Calculated properties

orthorhombic In3B3N4P2 (No. 38) (10 GPa) was studied in rev-vdW-DF2, where its density of states within about 0.4 eV of the Fermi energy equals 0.221 states/eV per atom.